Crystal	System	Method	Remark	Harmonic O-H stretch wavenumber [cm-1]	O-H bond length [Å]	Bader charge of H [e]
interstitial H in amorphous In-Sb oxide (In:Sb = 5:1)	charge -1, as a hydroxyl whose O is bonded to In at 2.15 Å, In at 2.16 Å, with the next O 1.59 Å from H	r2SCAN	a learned potential made the glass; this method's wavenumbers just missed their lab check	2816	1.011	0.62